According to HSE06, CsRbSiOSeS (space group C2/m) has a calculated direct gap E_g^dir of 4.19 eV and a calculated band-gap energy (incl. SOC) of 4.03 eV.
At the HSE06 level, Tl6SBr4 (space group P4/mnc) shows a calculated direct gap E_g^dir of 2.08 eV, a calculated band-gap energy (incl. SOC) of 1.86 eV and a calculated minimum direct band gap with spin-orbit coupling of 1.86 eV.
According to HSE06, the sodium gallium oxide Na8Ga2O7 (space group P2_1/c) has a calculated direct gap E_g^dir of 3.98 eV and a calculated band-gap energy (incl. SOC) of 3.98 eV.
According to HSE06, YAuSnTe3 (space group Pnma) has a calculated direct gap E_g^dir of 1.44 eV, a calculated band-gap energy (incl. SOC) of 0.94 eV and a calculated minimum direct band gap with spin-orbit coupling of 1.31 eV.
According to HSE06, K3Na2I3Br2 (space group I4/mmm) has a calculated direct gap E_g^dir of 4.46 eV, a calculated band-gap energy (incl. SOC) of 4.13 eV and a calculated minimum direct band gap with spin-orbit coupling of 4.13 eV.
At the HSE06 level, the potassium terbium molybdenum oxide KTbMo2O8 (space group Pbcn) (remark: 4f levels left out) shows a calculated direct gap E_g^dir of 5.02 eV.
According to HSE06, the cesium cadmium scandium fluoride CsCdScF6 (space group Imma) has a calculated direct gap E_g^dir of 6.71 eV and a calculated band-gap energy (incl. SOC) of 6.62 eV.
At the HSE06 level, Li3SmTb2S6 (space group C2/m) (remark: 4f levels left out) shows a calculated direct gap E_g^dir of 3.26 eV.
At the HSE06 level, (H3O)Fe(AsF6)2F (space group Pnma) shows a calculated direct gap E_g^dir of 3.29 eV.
At the HSE06 level, RbMgPO4 (space group Pnma) shows a calculated direct gap E_g^dir of 6.00 eV and a calculated band-gap energy (incl. SOC) of 6.00 eV.
At the HSE06 level, the indium aluminum chromium sulfide InAl2CrS6 (space group C2/c) shows a calculated direct gap E_g^dir of 2.22 eV.
At the HSE06 level, the lithium scandium oxide LiScO2 (space group I4_1/amd) shows a calculated direct gap E_g^dir of 5.78 eV and a calculated band-gap energy (incl. SOC) of 5.75 eV.